{"formula": "m-hafnium oxide", "case": "La-for-Hf substitution paired with a Ca-for-Hf substitution", "xc": "DFT-r2SCAN", "remark": "the host may rearrange around Ca_Hf–La_Hf(0); the host may rearrange around Ca_Hf(0)", "binding energy E_b for (Ca_Hf-La_Hf)⁰ from Ca_Hf⁰ + La_Hf⁰ (positive = bound) [eV]": 0.87}
{"formula": "monoclinic HZO (HfZrO4)", "sg": "Pc, monoclinic", "case": "Sr-for-Hf substitution paired with a Sc-for-Hf substitution, an ordered alloy", "xc": "DFT-r2SCAN", "binding energy E_b for (Sc_Hf-Sr_Hf)⁰ from Sc_Hf⁰ + Sr_Hf⁰ (positive = bound) [eV]": 0.71, "binding energy E_b for (Sc_Hf-Sr_Hf)⁻ from Sc_Hf⁻ + Sr_Hf⁰ (positive = bound) [eV]": 0.58, "binding energy E_b for (Sc_Hf-Sr_Hf)³⁻ from Sc_Hf⁻ + Sr_Hf²⁻ (positive = bound) [eV]": -0.24}
{"formula": "monoclinic zirconia", "sg": "P21/c, monoclinic", "case": "vacant O site paired with a Cl-for-O substitution", "xc": "PBE0", "binding energy E_b for (Cl_O-Vac_O)³⁺ from Cl_O⁺ + Vac_O²⁺ (positive = bound) [eV]": 0.48, "binding energy E_b for (Cl_O-Vac_O)²⁺ from Cl_O⁺ + Vac_O⁺ (positive = bound) [eV]": 0.28, "binding energy E_b for (Cl_O-Vac_O)⁺ from Cl_O⁺ + Vac_O⁰ (positive = bound) [eV]": 0.19, "binding energy E_b for (Cl_O-Vac_O)⁰ from Cl_O⁰ + Vac_O⁰ (positive = bound) [eV]": 0.36, "binding energy E_b for (Cl_O-Vac_O)⁻ from Cl_O⁰ + Vac_O⁻ (positive = bound) [eV]": 0.33, "binding energy E_b for (Cl_O-Vac_O)²⁻ from Cl_O⁻ + Vac_O⁻ (positive = bound) [eV]": 0.30}
{"formula": "silicon (Si)", "case": "N in an interstitial position paired with a substitutional Bi dopant", "xc": "DFT-HSE06", "binding energy E_b for Fermi level at the valence band maximum (positive = bound) [eV]": 0.16, "binding energy E_b for Fermi level in the middle of the gap (positive = bound) [eV]": 0.72, "binding energy E_b for Fermi level at the conduction band minimum (positive = bound) [eV]": 0.97, "binding energy E_b for neutral pair from neutral constituents (positive = bound) [eV]": 1.25}
{"formula": "monoclinic gallium oxide", "case": "S-for-O substitution paired with a Be-for-Ga substitution", "xc": "DFT-HSE06", "binding energy E_b for Fermi level in the middle of the gap (positive = bound) [eV]": 0.45, "binding energy E_b for Fermi level at the conduction band minimum (positive = bound) [eV]": 0.44, "binding energy E_b for neutral pair from neutral constituents (positive = bound) [eV]": 1.20}
{"formula": "bixbyite indium oxide", "case": "Mo-for-In substitution paired with a Hf-for-In substitution", "xc": "PBE0", "remark": "Hf_In–Mo_In(+4) may not be converged", "binding energy E_b for (Hf_In-Mo_In)⁴⁺ from Hf_In⁺ + Mo_In³⁺ (positive = bound) [eV]": -0.93}
{"formula": "alpha-quartz SiO2", "sg": "P3221", "case": "C on O's site next to interstitial Na", "xc": "DFT-HSE06", "remark": "C_O–Na_i(+3) may not be converged; the host may rearrange around C_O–Na_i(+3)", "binding energy E_b for (C_O-Na_i)³⁺ from C_O²⁺ + Na_i⁺ (positive = bound) [eV]": -1.60}
{"formula": "α-quartz GeO2", "sg": "P3121", "case": "P on Ge's site next to a vacancy of O", "xc": "DFT-HSE06", "remark": "the host may rearrange around P_Ge(-1)", "binding energy E_b for Fermi level at the conduction band minimum (positive = bound) [eV]": 0.02}
{"formula": "3C-silicon carbide", "case": "N-for-C substitution paired with a B-for-Si substitution", "xc": "DFT-HSE06", "binding energy E_b for (B_Si-N_C)⁰ from B_Si⁻ + N_C⁺ (positive = bound) [eV]": 0.87}
{"formula": "α-alumina", "case": "N-for-O substitution paired with a C-for-Al substitution", "xc": "DFT-HSE06", "binding energy E_b for (C_Al-N_O)⁰ from C_Al⁺ + N_O⁻ (positive = bound) [eV]": 2.96, "binding energy E_b for (C_Al-N_O)²⁻ from C_Al⁻ + N_O⁻ (positive = bound) [eV]": 1.93}
{"formula": "hafnon (hafnium silicate)", "case": "silicon–oxygen divacancy", "xc": "DFT-HSE06", "remark": "v_O–v_Si can rearrange into a lower defect; v_Si(-4) may not be converged; v_Si can rearrange into a lower defect", "binding energy E_b for (Vac_O-Vac_Si)²⁻ from Vac_O²⁺ + Vac_Si⁴⁻ (positive = bound) [eV]": 5.89, "binding energy E_b for (Vac_O-Vac_Si)³⁻ from Vac_O⁺ + Vac_Si⁴⁻ (positive = bound) [eV]": 3.40}
{"formula": "monoclinic IGZO (InGaZnO4)", "sg": "P2/m, monoclinic", "case": "vacant Ga site paired with a Sn-for-In substitution, an ordered alloy", "xc": "DFT-r2SCAN", "remark": "v_Ga can rearrange into a lower defect", "binding energy E_b for (Sn_In-Vac_Ga)²⁻ from Sn_In⁺ + Vac_Ga³⁻ (positive = bound) [eV]": 1.04}
{"formula": "β-silicon nitride", "sg": "P63/m, hexagonal", "case": "O-for-N substitution paired with a B-for-Si substitution", "xc": "PBE0", "binding energy E_b for (B_Si-O_N)⁰ from B_Si⁻ + O_N⁺ (positive = bound) [eV]": 1.92}
{"formula": "gallium nitride (GaN)", "case": "Cd-for-Ga substitution paired with a Be-for-Ga substitution", "xc": "DFT-HSE06", "binding energy E_b for (Be_Ga-Cd_Ga)⁻ from Be_Ga⁻ + Cd_Ga⁰ (positive = bound) [eV]": 0.34, "binding energy E_b for (Be_Ga-Cd_Ga)²⁻ from Be_Ga⁻ + Cd_Ga⁻ (positive = bound) [eV]": -0.37}
{"formula": "aluminum nitride (AlN)", "case": "C-for-N substitution paired with a Be-for-Al substitution", "xc": "DFT-HSE06", "remark": "Be_Al–C_N(+6) can rearrange into a lower defect; Be_Al–C_N(+6) may not be converged; C_N(+5) may not be converged", "binding energy E_b for Fermi level at the valence band maximum (positive = bound) [eV]": 3.96}